Q: What does PBEsol give for monoclinic AlAs3NSb3 (Cm) (+3% (001) biaxial strain)?
A: The lowest optical phonon frequency at Γ (imaginary shown as negative) is 29.00 cm⁻¹.

Q: What does PBEsol give for NiHf (P21/m)?
A: The lowest optical phonon frequency at Γ (imaginary shown as negative) is 95.04 cm⁻¹.